Simulation summary

Formula  Symmetry  Method  Remark  Result
MgAg7  P-6m2  DFT (PBEsol)  -  electrical resistivity at 300 K 3 μΩ·cm
rhombohedral BaSbClF6  R3m, No. 160  an independent-particle absorption spectrum (r²SCAN, shifted to HSE06's gap)  by direct transitions alone, 0.22 eV above the indirect gap  photon energy at which the absorption coefficient reaches 1 μm⁻¹ 4.48 eV
orthorhombic Ca3Al4Si4  Immm, No. 71  r2SCAN meta-GGA  -  solar absorptance of a flat surface 34 %; plasmonic figure of merit −ε′/ε″ at 300 nm 0.81; optical reflectance for 300 nm light 64 %; T_vis (daylight, 10 nm thick film) 21 %; variation of reflectance R with polarisation at 300 nm 12 points
Tl2UO4  P-3m1  r²SCAN+rVV10  -  heat of formation -2.3 eV per atom